DFT results

one Hf atom on free-standing monolayer 1H-MoSe2 with O in place of one Se of the upper face, at the transition state for passing through / r2SCAN+rVV10 (remark: the highest hop lies on one face, not in the crossing) / deformation energy of the sheet: 3.48 eV
Pb/GaS monolayer with one upper-face S monovacancy (one Pb atom, no substrate), activated state for permeation through the membrane / r2SCAN+rVV10 / deformation energy of the sheet: 5.88 eV
one Ar atom on freestanding graphene with a di-vacancy, transition-state structure for through-plane transport / r2SCAN+rVV10 (remark: bonds of the sheet break open; the top is a crossing of two spin states, not a saddle; the spin crossing may be too high) / deformation energy of the sheet: 3.68 eV / net spin moment: 2 μB
one Mo atom on free-standing monolayer 1H-MoS2 with two neighbouring empty S columns, at the transition state for passing through / r2SCAN+rVV10 / deformation energy of the sheet: 4.06 eV